DFT results

Calculations on cadmium at the indium position in tetragonal Au1 Ba1 Ge1 In2 [I4mm] (1 in 10) with mBEEF yield a mean density of states in a window of roughly ±0.4 eV centred on E_F of 0.346 states/eV per atom.

Calculations on Pb substituting for Al in LaPt3Al2 [P6/mmm] (1 in 12) with r²SCAN+SOC yield a mean density of states in a window of roughly ±0.4 eV centred on E_F of 0.366 states/eV per atom.

Calculations on Nb substituting for Ti in L12 TiPd3 [Pm-3m] (1 in 8) with rev-vdW-DF2 (remark: doubtful) yield a mean density of states in a window of roughly ±0.4 eV centred on E_F of 1.083 states/eV per atom.

Calculations on tetragonal Au1 Ca2 N1 Ni1 [P4/mmm] with r²SCAN yield a mean density of states in a window of roughly ±0.4 eV centred on E_F of 0.473 states/eV per atom.

With TPSS, we obtain for CaPtAs [P-6m2] a mean density of states in a window of roughly ±0.4 eV centred on E_F of 0.432 states/eV per atom.

Calculations on cubic Sc1 Te1 [Fm-3m] with rMS-RPBEl yield a mean density of states in a window of roughly ±0.4 eV centred on E_F of 0.791 states/eV per atom.

With r²SCAN-L, we obtain for a neutral Th-on-Os antisite in ThOsSi3 [I4mm] (25-atom cell) a mean density of states in a window of roughly ±0.4 eV centred on E_F of 0.509 states/eV per atom.

With GGA-PBEsol, we obtain for neutral antisite indium on the gallium sublattice in tetragonal Ga1 In2 Zr1 [P4/mmm] (32-atom cell) a mean density of states in a window of roughly ±0.4 eV centred on E_F of 0.427 states/eV per atom.

Calculations on F substituting for O (next to 3 Cd and 1 Cu) in CuCdZn2O4 [P3m1] (25% F) with DFT-LDA yield a mean density of states in a window of roughly ±0.4 eV centred on E_F of 0.246 states/eV per atom, a net μ_spin per cell of 0.000 μ_B and a maximum atom-resolved spin moment of 0.000 μ_B.

Calculations on Au substituting for Ag (next to 6 Ag, 2 Ba and 4 Zn) in BaAg7Zn5 [Cm] (1 in 14) with r²SCAN yield a mean density of states in a window of roughly ±0.4 eV centred on E_F of 0.351 states/eV per atom.

With GFN1-xTB (tight binding), we obtain for monoclinic Nb2 S4 Se2 W1 [Cm] a mean density of states in a window of roughly ±0.4 eV centred on E_F of 0.670 states/eV per atom.

With MS2, we obtain for monoclinic N3 Nb2 Ta3 V1 [Cm] a mean density of states in a window of roughly ±0.4 eV centred on E_F of 0.442 states/eV per atom.

With rev-vdW-DF2, we obtain for Bi substituting for Nb in 1T-NbTe2 [P-3m1] (11.1% Bi) (remark: doubtful: the cells may differ in a second way, such as a distortion that only some of them made, so their differences needn't come from the stated change) a mean density of states in a window of roughly ±0.4 eV centred on E_F of 0.528 states/eV per atom.

With HSE, we obtain for tantalum at the titanium position in cubic Cu4 Pt1 Ti1 [F-43m] (1 in 4) a mean density of states in a window of roughly ±0.4 eV centred on E_F of 0.302 states/eV per atom.

Calculations on neutral antisite indium on the phosphorus sublattice (next to 2 Al and 2 In) in monoclinic Al2 In2 N3 P1 [Pm] (32-atom cell) with GGA-PBEsol yield a mean density of states in a window of roughly ±0.4 eV centred on E_F of 0.111 states/eV per atom.

With rev-vdW-DF2, we obtain for Cu10Sn3 [P63/m] a mean density of states in a window of roughly ±0.4 eV centred on E_F of 0.229 states/eV per atom.

With HISS, we obtain for a neutral vacant aluminum site (next to 6 Al, 4 Co, 2 Ni and 2 Ru) in orthorhombic Al6 Co3 Ni1 Ru2 [Pmmm] (24-atom cell) a mean density of states in a window of roughly ±0.4 eV centred on E_F of 0.238 states/eV per atom.

With r²SCAN+SOC, we obtain for a neutral vacant nitrogen site (next to 3 Y and 3 Zr) in rhombohedral N8 Y5 Zr3 [R-3m] (32-atom cell) a mean density of states in a window of roughly ±0.4 eV centred on E_F of 0.232 states/eV per atom.

Calculations on neutral antisite zirconium on the gold sublattice in hexagonal Au1 In1 Zr1 [P6_3/mmc] (36-atom cell) with HSE yield a mean density of states in a window of roughly ±0.4 eV centred on E_F of 0.426 states/eV per atom.

With revTPSS, we obtain for hexagonal Al1 Hf2 [P6_3/mmc] a mean density of states in a window of roughly ±0.4 eV centred on E_F of 0.851 states/eV per atom.

With SCAN+rVV10, we obtain for P substituting for C (next to 3 Hf and 3 Nb) in HfTaNb2C4 [R3m] (1 in 16) a mean density of states in a window of roughly ±0.4 eV centred on E_F of 0.269 states/eV per atom.

With GGA-PBEsol, we obtain for NbCo2Pt [P4/mmm] a mean density of states in a window of roughly ±0.4 eV centred on E_F of 0.653 states/eV per atom, a spin polarization P close to the Fermi level of -24.23 % and a maximum atom-resolved spin moment of 0.472 μ_B.

Calculations on scandium at the calcium position (next to 12 Al and 4 Ca) in trigonal Al8 Ca3 Y1 [P3m1] (1 in 9) with HSE yield a mean density of states in a window of roughly ±0.4 eV centred on E_F of 0.447 states/eV per atom.

Calculations on Heusler ScAg2In with HSE (remark: doubtful) yield a mean density of states in a window of roughly ±0.4 eV centred on E_F of 0.371 states/eV per atom.

Calculations on neutral interstitial zinc in monoclinic Ag1 Au6 Sr2 Zn1 [C2/m] (30-atom cell) with HISS yield a mean density of states in a window of roughly ±0.4 eV centred on E_F of 0.279 states/eV per atom.

With r²SCAN+D3(BJ), we obtain for a neutral Y-on-Cu antisite in YPt2Cu [P4/mmm] (32-atom cell) (remark: doubtful) a mean density of states in a window of roughly ±0.4 eV centred on E_F of 0.246 states/eV per atom.

Calculations on tetragonal Bi3 In1 Te4 [I4/mmm] with DFT-LDA (remark: doubtful) yield a mean density of states in a window of roughly ±0.4 eV centred on E_F of 0.510 states/eV per atom.

Calculations on YPdGe2 [P21/m] with N12 yield a mean density of states in a window of roughly ±0.4 eV centred on E_F of 0.385 states/eV per atom.

With HSE, we obtain for Ba substituting for Sr in SrZn4Si3 [P4/mmm] (1 in 4) a mean density of states in a window of roughly ±0.4 eV centred on E_F of 0.178 states/eV per atom.

With HSE, we obtain for a neutral vacant molybdenum site (site 5 of 5) in orthorhombic Mo12 Pt1 Si3 [Pmmm] (32-atom cell) a mean density of states in a window of roughly ±0.4 eV centred on E_F of 0.459 states/eV per atom.

With GGA-PBEsol, we obtain for Y6In2O [Fm-3m] a mean density of states in a window of roughly ±0.4 eV centred on E_F of 0.870 states/eV per atom.

With DFT-LDA, we obtain for rhombohedral B9 Pb1 Ru8 [R3m] (far pair) a mean density of states in a window of roughly ±0.4 eV centred on E_F of 0.321 states/eV per atom.